chalcopyrite AgAlSe2 (space group I-42d), O substituting for Se, 1 in 16 / r2SCAN / substitution energy -2.24 eV
beryllium zinc selenide Be2ZnSe3 (space group #9), (010) surface plane, 5.6-Å-thick slab / r2SCAN / electron affinity 3.61 eV